Simulation summary

Compound & System & Theory & Remark & Work function [eV] \\
\hline
NbSSe & nanosheet & PBEsol & doubtful & 4.9 \\